According to AM05, stannite-type CuInMn₂Se₄ has a total magnetic moment per atom of 0.00 μ_B/atom.